H-terminated Ru(0001) with one H atom in every fcc hollow, reaction BuSH → SH* + C4H9* (BuSH = butanethiol), 1.01 nm² of surface per supercell by r2SCAN+rVV10 (remark: not checked against measurements) -> reaction energy before product desorption, relative to the separated reactants, with the surface annealed -0.05 eV
hydroxylated m-ZrO2(-111) surface (4.5 bridging OH/nm²), MoCl5 adsorbed on a full inhibitor layer of acetylacetone (enol) (bound by Hacac + OH* → C5H7O2* + H2O; 3.0 per nm²), less one molecule per cell,, 1.33 nm² of surface per supercell by r2SCAN+rVV10 (remark: the reference layer relaxed to a lower form) -> minimum Cl(molecule)–H(inhibitor) distance 2.80 Å, z(Mo, precursor) − z(top heavy atom, undisturbed layer) 1.2 Å, total Bader charge of the adsorbed molecule -0.27 e
L12 AlZr3, at the r2SCAN equilibrium geometry by HSE06 + Boltzmann transport with a constant mean free path (remark: the same calculation in r2SCAN missed its lab check; the mean Hall coefficient's sign depends on the scattering that is assumed) -> ordinary low-field Hall coefficient RH at 295 K (negative for electrons) 3.12 ×10⁻¹⁰ m³/C
aqueous-phase Ge–O bond cleavage by H2O in the Ge(OH)3-OSi(OH)3 model cluster for the oxide of SiGe, in neat water with 3 additional explicit waters, associative route by ωB97M-V/C-PCM//B3LYP-D4 (remark: this method missed its lab check; the vibrations don't confirm a saddle) -> Gibbs free energy of the fourth transition state (Ge-O bond cleavage) relative to the separated reactants at 25 °C 37.9 kJ mol⁻¹
P21/c ZrO2 co-doped with 6.25% Sc on the cation sublattice and 3.12% F on the anion sublattice, unstressed, disorder represented by a single Zr30Sc2O62F2 quasirandom cell by HSE06 (remark: not checked against measurements) -> calculated band-gap energy (counting any defect levels) 5.38 eV
SiCl4 on fluorinated wurtzite ZnO(0001) (5.6 bridging F/nm²), coverage 0.92 per nm², reacted: split into SiCl3 (on F) and Cl (on Zn), 1 Si-Cl bond opened by HSE06-D3//r2SCAN+rVV10 (remark: not checked against measurements; the slab has an unscreened polarization field; other products may be lower) -> reactive adsorption energy relative to the gas-phase molecule (negative = exothermic) -2.35 eV
the gas-phase reaction GaH2Et → GaH2 + Et by PBE0-D3(BJ) (remark: not checked against measurements) -> bond dissociation energy at 298 K (as an enthalpy) 284.2 kJ mol⁻¹, ΔS_rxn at 298 K and 1 bar 167 J/(mol K)
single Ge adatom on a MoS2 monolayer by transition-state theory on r2SCAN+rVV10 (remark: this method missed its lab check on barriers; functionals disagree on its spin) -> hop frequency per pathway in the easiest direction at 25 °C 4e+07 s⁻¹, hop frequency per pathway in the easiest direction at 100 °C 2.8e+08 s⁻¹, hop frequency per pathway in the easiest direction at 250 °C 2.6e+09 s⁻¹, hop frequency per pathway in the easiest direction at 400 °C 8.8e+09 s⁻¹
alpha-Al2O3 [R-3c], Si on Al's site, charge 0, spin 1/2, about C3 symmetry, nucleus: Al with 6 O at 1.84 to 1.98 Å, 3.37 Å from the atom with the most spin, mean of 3 alike by PBEsol on HSE06 geometries (remark: this charge is never the stable one) -> ²⁷Al quadrupolar coupling constant 2.54 MHz, site spin magnetisation (Voronoi-cell integration) 0.005 electrons
the aqueous cleavage of the Si-N bond of SiF3-N(SiH3)2 (a cluster model of silicon nitride) by H2PO4⁻, 3 further explicit waters, etchant at 1 mol/L, associative path by r2SCAN-D4/SMD//B3LYP-D4 (remark: this method missed its lab check; the change with temperature is unreliable; another path, with a much lower barrier, may be taken instead; ωB97M-V's Si-N barriers are far below those from measured etch rates) -> log₁₀(k_TST/s⁻¹) per bond (80 °C, [etchant] = 1 M) 6.1, log₁₀(k_TST/s⁻¹) per bond (160 °C, [etchant] = 1 M) 5.5
C54-titanium disilicide, migration of the Zn_{Ti}–V_{Ti} pair, path: the lowest for long-range travel along one line by RPBE (remark: not checked against measurements) -> migration energy ΔEm 3.55 eV, volume of migration, defined as +∂Em/∂p 11.0 Å^3, slope of migration energy vs. tensile biaxial strain in the (001) plane -128 meV/%, strain derivative of the migration barrier for uniaxial stress along [100] (tensile strain positive) -20 meV/%
polar o-phase (Pca21) Hf0.5Zr0.5O2 (011) film with 8 layers of metal ions and vacuum on both sides, spontaneous polarization along c, Hf and Zr on alternating atomic planes, 1 × 2 lateral cell, positive face gains and negative face loses 1 O²⁻ per 75 Å² by r2SCAN+rVV10 (remark: the same calculation in HSE06 missed its lab check; the k-mesh can miss a band edge) -> ionization energy (IE) from the bulk VBM at the face with positive polarization charge 6.37 eV, ionisation energy I from bulk Ev at the surface with negative bound charge 6.54 eV
a-InGaZnO4 cooled at a rate of 3 × 10¹² K/s, Ga atom (bonded to 4 O; 2.16 Å from the defect) at an O vacancy (charge +2; the missing O was bonded to 1 In, 1 Ga and 1 Zn; nearest metals Ga at 2.2 Å, In at 2.3 Å, Zn at 2.3 Å, Zn at 2.7 Å and Zn at 3.2 Å) by LAK on r2SCAN geometries (remark: such values missed their lab check; a learned potential made the glass) -> ⁷¹Ga quadrupole coupling constant (C_Q) 30.1 MHz
Ta in place of one Si atom 3.5 Å below the Ni-terminated δ-Ni2Si(100) surface, axes b < a < c by r2SCAN+rVV10 on rescaled rev-vdW-DF2 geometries (remark: the same calculation in rev-vdW-DF2 missed its lab check on pure metals; the clean slab may be magnetic; metastable, as a structure with a displaced host atom lies lower) -> ΔE_sub (Ta from Ta(s), Si to Si(s)) 1.80 eV
reaction Si2H6* + Br* → SiH3SiH2* + HBr* on Si-terminated tetragonal MoSi2(112) by harmonic transition-state theory on optB88-vdW//rev-vdW-DF2 (remark: the same calculation in rev-vdW-DF2 missed its lab check on barriers; a lower path, on which other bonds change too, may exist) -> lg(kf/s⁻¹) at 200 °C, site-normalised, unit coverages -1.1, lg(kf/s⁻¹) at 300 °C, site-normalised, unit coverages 1.2, lg(kf/s⁻¹) at 400 °C, site-normalised, unit coverages 2.9, log10 of the reverse rate constant in s⁻¹ at 300 °C, per site at unit coverages 6.9
amorphous SiO2 with 4.1 OH/nm², reaction O-H* + MoCl5 → O-MoCl4* + HCl at a full inhibitor layer of 1,3-diisopropylimidazol-2-ylidene (bound by IiPr + H* → C9H17N2*; 0.7 per nm²), 1.45 nm² of surface per supercell by r2SCAN+rVV10 (remark: not checked against measurements; an unconfirmed saddle; one patch of a glass that a learned potential made; the slab has a lower form) -> transition-state energy relative to the separated reactants -0.39 eV, activation barrier relative to the adsorbed state 1.91 eV, inhibitor-induced shift in transition-state energy (inhibited minus uninhibited surface, each at its best site) 0.02 eV